Computed values

When amorphous In-Ta oxide (In:Ta = 5:1) is calculated with HSE06 (remark: a learned potential made the glass; not checked against measurements), the In contribution to the conduction band minimum is 43 %, the Ta contribution to the conduction band minimum is 2 % and the O contribution to the conduction band minimum is 55 %.